r2SCAN shifted to the HSE06 gap predicts that YAgHfS$_{4}$ [Imma] has a calculated E$_{onset}$ − E$_{g}$ of 0.31 eV, a direct absorption onset at α = 10 μm⁻¹ of 3.31 eV, an α$_{dir}$(589 nm) of 2.1 per μm and an ideal solar cell efficiency η (thickness L = 0.5 μm, direct absorption) of 19.3 %. r2SCAN+U shifted to the HSE06 gap predicts that FeV$_{3}$O$_{8}$ [C2] has a calculated E$_{onset}$ − E$_{g}$ of 0.46 eV, a direct absorption onset at α = 10 μm⁻¹ of 1.72 eV, an α$_{dir}$(589 nm) of 23 per μm and an ideal solar cell efficiency η (thickness L = 0.5 μm, direct absorption) of 19.3 %. r2SCAN shifted to the HSE06 gap predicts that K$_{2}$YPuO$_{4}$ [P2/m] has a calculated E$_{onset}$ − E$_{g}$ of 0.03 eV, a direct absorption onset at α = 10 μm⁻¹ of 3.32 eV, an α$_{dir}$(589 nm) of 0.00 per μm and an ideal solar cell efficiency η (thickness L = 0.5 μm, direct absorption) of 8.4 %. r2SCAN+rVV10 shifted to the HSE06 gap gives C$_{18}$H$_{14}$N$_{4}$S$_{3}$ [C2/c] a calculated E$_{onset}$ − E$_{g}$ of 0.12 eV, a direct absorption onset at α = 10 μm⁻¹ of 2.61 eV, an α$_{dir}$(589 nm) of 0.00 per μm and an ideal solar cell efficiency η (thickness L = 0.5 μm, direct absorption) of 12.7 %. r2SCAN shifted to the HSE06 gap + SOC predicts that Bi$_{2}$TeS$_{2}$ [R3m] has a calculated E$_{onset}$ − E$_{g}$ of 0.07 eV, a direct absorption onset at α = 10 μm⁻¹ of 1.30 eV, an α$_{dir}$(589 nm) of 45 per μm and an ideal solar cell efficiency η (thickness L = 0.5 μm, direct absorption) of 9.7 %. r2SCAN+rVV10 shifted to the HSE06 gap predicts that AgHfCl$_{6}$ [C2/m] has a calculated E$_{onset}$ − E$_{g}$ of 0.06 eV, a direct absorption onset at α = 10 μm⁻¹ of 1.53 eV, an α$_{dir}$(589 nm) of 4.5 per μm and an ideal solar cell efficiency η (thickness L = 0.5 μm, direct absorption) of 29.9 %. r2SCAN+rVV10 shifted to the HSE06 gap gives Cs3InSb2 [Ibam] a calculated E$_{onset}$ − E$_{g}$ of 0.23 eV, a direct absorption onset at α = 10 μm⁻¹ of 1.87 eV, an α$_{dir}$(589 nm) of 15 per μm and an ideal solar cell efficiency η (thickness L = 0.5 μm, direct absorption) of 26.2 %. r2SCAN shifted to the HSE06 gap + SOC gives Tl$_{2}$AgPaTe$_{4}$ [P2/m] a calculated E$_{onset}$ − E$_{g}$ of 0.30 eV, a direct absorption onset at α = 10 μm⁻¹ of 1.59 eV, an α$_{dir}$(589 nm) of 17 per μm and an ideal solar cell efficiency η (thickness L = 0.5 μm, direct absorption) of 17.0 %.